DFT results

Q: What does rev-vdW-DF2//r2SCAN+rVV10 give for the reaction MoOCl(μ-O)* + H2 → MoHCl(OH)(μ-O)* on Si(100)-(2×1), with one H on each dimer atom, carrying the product of Si-H* + MoO2Cl2 → Si-MoO2Cl* + HCl (with one of its O inserted into a bond of the surface) (cell footprint 1.18 nm²) (remark: not checked against measurements; a structure isn't fully relaxed; the path runs on past a lower product; the path was followed in a higher electronic state; the precursor's own reaction is doubtful)?
A: The reaction energy (from the separated reactants to the adsorbed products) is 0.09 eV.

Q: What does r2SCAN+rVV10 give for the reaction MoO2(acac)2 → MoO2(acac)* + acac* (MoO2(acac)2 = bis(acetylacetonato)dioxomolybdenum) on clean Cu(111) surface (cell footprint 1.48 nm²) (remark: this method missed its lab check on barriers; a higher saddle may lie on the way; crowded by its periodic images; the saddle may be that of another motion)?
A: The activation barrier (from the adsorbed state) is 1.37 eV and the transition-state energy (relative to the separated reactants) is -0.82 eV.

Q: What does transition-state theory on rev-vdW-DF2//r2SCAN+rVV10 give for the reaction Mo(CO)6 → Mo(CO)5* + CO at a full inhibitor layer of octylphosphonic acid (bound by OctPO3H2 → OctPO3H2*; 4.5 per nm²) on non-crystalline Al2O3 with 7.2 surface OH groups per square nanometer (10 Pa gas pressure, 1.11 nm² cell) (remark: not checked against measurements; a structure isn't fully relaxed; from a constrained structure, not a true saddle; one patch of a glass that a learned potential made; the final products' energy is unknown; the reference layer relaxed to a lower form; the slab has a lower form; with estimated vibrations)?
A: The log10 of the net rate per site in s⁻¹, ignoring competing reactions (150 °C) is -79.6, the log10 of the net rate per site in s⁻¹, ignoring competing reactions (250 °C) is -64.5 and the log10 of the net rate per site in s⁻¹, ignoring competing reactions (350 °C) is -54.2.

Q: What does transition-state theory on rev-vdW-DF2//r2SCAN+rVV10 give for the reaction SiMe3(NMe2) → C5H14NSi* + H* (by C-H scission, on the surface's metal atoms; SiMe3(NMe2) = (dimethylamino)trimethylsilane) on bare cubic TaN(100), distorted (1.54 nm² cell, gas at 10 Pa) (remark: this method missed its lab check on sticking probabilities; a structure isn't fully relaxed; its electronic state is in doubt; the ideal slab's distortion is peculiar to this cell)?
A: The log10 of the net rate per site in s⁻¹, ignoring competing reactions (150 °C) is 1.8, the log10 of the net rate per site in s⁻¹, ignoring competing reactions (250 °C) is 0.8, the log10 of the net rate per site in s⁻¹, ignoring competing reactions (350 °C) is 0.2 and the log10 of the net rate per site in s⁻¹, ignoring competing reactions (450 °C) is -0.3.

Q: What does transition-state theory on optB88-vdW//r2SCAN+rVV10 give for tetraisopropoxohafnium adsorbed on a full inhibitor layer of butanethiol (bound by BuSH → C4H9S* + ½ H2; 6.1 per nm²) on clean W(110) surface (cell footprint 1.48 nm²) (remark: not checked against measurements; with estimated vibrations)?
A: The log10 of the rate constant of molecular desorption in s⁻¹ (150 °C) is 9.1, the log10 of the rate constant of molecular desorption in s⁻¹ (250 °C) is 11.2 and the log10 of the rate constant of molecular desorption in s⁻¹ (350 °C) is 12.6.

Q: What does transition-state theory on HSE06-D3(BJ)//r2SCAN+rVV10 give for tricarbonyl(trimethylenemethane)ruthenium adsorbed on a full inhibitor layer of butanethiol (bound by BuSH + OH* → C4H9S* + H2O; 4.1 per nm²) on Mo native oxide, modeled as a-MoO3 with 4.1 OH/nm² (10 Pa gas pressure, 1.46 nm² cell) (remark: not checked against measurements; one patch of a glass that a learned potential made; with estimated vibrations)?
A: The log10 of the equilibrium fractional coverage by the intact molecule, ignoring reactions (250 °C) is -7.2.

Q: What does r2SCAN+rVV10 give for the reaction O-H* + Hf(NO3)4 → O-Hf(NO3)3* + HNO3 at a full inhibitor layer of bis(dimethylamino)dimethylsilane (bound by SiMe2(NMe2)2 + H* → SiC4H12N* + C2H7N; 1.7 per nm²) on non-crystalline HfO2 with 6.7 surface OH groups per square nanometer (cell footprint 1.19 nm²) (remark: an unconfirmed saddle; one patch of a glass that a learned potential made)?
A: The Bader charge of the reacting H atom at the transition state is 0.64 e and the Bader charge of the reacting Hf atom at the transition state is 2.74 e.

Q: What does transition-state theory on HSE06-D3(BJ)//r2SCAN+rVV10 give for the reaction O-H* + Cu(dmap)2 → O-Cu(dmap)* + Hdmap (Cu(dmap)2 = bis(1-dimethylamino-2-propoxo)copper) on non-crystalline SiO2 with 4.1 surface OH groups per square nanometer (10 Pa gas pressure, 1.45 nm² cell) (remark: r2SCAN+rVV10 missed its lab check on sticking probabilities; no saddle was found; one patch of a glass that a learned potential made; the slab has a lower form)?
A: The log10 of the net rate per site in s⁻¹, ignoring competing reactions (150 °C) is 4.1, the log10 of the net rate per site in s⁻¹, ignoring competing reactions (250 °C) is 4.1, the log10 of the net rate per site in s⁻¹, ignoring competing reactions (350 °C) is 4.1 and the log10 of the net rate per site in s⁻¹, ignoring competing reactions (450 °C) is 4.1.

Task: estimate the optB88-vdW//r2SCAN+rVV10 result for the reaction MoO2Cl2 → MoOCl2* + O* at a full inhibitor layer of octylphosphonic acid (bound by OctPO3H2 → PC8H18O3* + ½ H2; 5.9 per nm²) on clean Mo(110) surface (cell footprint 1.54 nm²) (remark: not checked against measurements; a structure isn't fully relaxed; from a constrained structure, not a true saddle; the inhibitors move aside, over an unknown barrier).
Answer: transition-state energy (relative to the separated reactants) 3.89 eV, activation barrier (from the adsorbed state) 4.54 eV and shift of the transition-state energy by the inhibitor (inhibited less uninhibited surface, each at its best site) 8.52 eV

Task: estimate the HSE06-D3(BJ)//r2SCAN+rVV10 result for the reaction Mo(CO)6 → Mo(CO)5* + CO on hydroxylated rutile SnO2(110), with 4.7 terminal OH and 4.7 bridging OH per nm² (cell footprint 1.29 nm²) (remark: r2SCAN+rVV10 missed its lab check on barriers; sensitive to the slab's thickness).
Answer: activation barrier (from the adsorbed state) 1.30 eV and transition-state energy (relative to the separated reactants) 0.79 eV

Q: What does transition-state theory on r2SCAN+rVV10 give for the reaction [C8H17O3P]H* + MoO2Cl2 → [C8H17O3P]MoOCl2(OH)* at a full inhibitor layer of octylphosphonic acid (bound by OctPO3H2 → PC8H18O3* + ½ H2; 5.0 per nm²), less one molecule per cell, on TiN(100) (clean surface) (10 Pa gas pressure, 1.78 nm² cell) (remark: not checked against measurements; a higher saddle may lie on the way; from a constrained structure, not a true saddle; its electronic state is in doubt; the product can fall back, so it assumes a further step that takes 1 s; the top may be a constrained point on the way into the layer; with estimated vibrations)?
A: The log10 of the net rate per site in s⁻¹, ignoring competing reactions (250 °C) is 1.0, the log10 of the net rate per site in s⁻¹, ignoring competing reactions (400 °C) is -0.3 and the log10 of the net rate per site in s⁻¹, ignoring competing reactions (550 °C) is -2.8.

Task: estimate the ωB97M-V//r2SCAN+rVV10 result for the reaction HfCl4 → HfCl3* + Cl* at a full inhibitor layer of (dimethylamino)trimethylsilane (bound by SiMe3(NMe2) + H* → SiC3H9* + C2H7N; 2.8 per nm²), less one molecule per cell, on hydroxyl-covered wurtzite ZnO(0001) (bridging OH coverage 5.6 nm⁻²) (cell footprint 1.44 nm²) (remark: not checked against measurements; the polar slab has an unscreened field).
Answer: transition-state energy (relative to the separated reactants) -3.22 eV, activation barrier (from the adsorbed state) 0.54 eV and reaction energy (from the separated reactants to the adsorbed products) -3.31 eV